At the r²SCAN level, Ni<sub>3</sub>Se<sub>4</sub> (Fd-3m) shows a B<sub>0</sub> of 88 GPa. At the r²SCAN level, CaMnSn (P-62m) shows a B<sub>0</sub> of 51 GPa. At the r²SCAN+rVV10 level, CuZnIn (Imma) shows a B<sub>0</sub> of 95 GPa. At the r²SCAN level, AgRhTe2 (R3m) shows a B<sub>0</sub> of 73 GPa. At the r²SCAN+rVV10 level, Th<sub>2</sub>COTe (I-4m2) shows a B<sub>0</sub> of 82 GPa. At the r²SCAN level, Mn<sub>2</sub>Co<sub>4</sub>SiAs (I4<sub>1</sub>/amd) shows a B<sub>0</sub> of 220 GPa. According to r²SCAN, Ni<sub>3</sub>Pt<sub>2</sub>O<sub>7</sub> (P-1) has a B<sub>0</sub> of 140 GPa. According to r²SCAN+U, FeGeVO5 (C2/c) has a B<sub>0</sub> of 149 GPa. At the r²SCAN level, Ti7Mn8Sn5 (I-4m2) shows a B<sub>0</sub> of 94 GPa. At the r²SCAN level, Ti<sub>5</sub>Mo<sub>3</sub>Fe<sub>11</sub> (P-6m2) shows a B<sub>0</sub> of 163 GPa. According to r²SCAN, FePd<sub>3</sub>Al<sub>4</sub> (Im-3m) has a B<sub>0</sub> of 162 GPa. According to r²SCAN, Nb<sub>12</sub>Mn<sub>3</sub>Sn (Fm-3) has a B<sub>0</sub> of 160 GPa. At the PBEsol level, Li<sub>2</sub>Ti<sub>3</sub>VN<sub>6</sub> (C2/m) shows a B<sub>0</sub> of 221 GPa. At the r²SCAN level, Zr<sub>3</sub>SiO<sub>8</sub> (I-42m) shows a B<sub>0</sub> of 228 GPa. At the r²SCAN level, CoPd<sub>4</sub>Ga<sub>3</sub> (Pbam) shows a B<sub>0</sub> of 158 GPa. At the r²SCAN level, Mg2CoPd (Fm-3m) shows a B<sub>0</sub> of 84 GPa.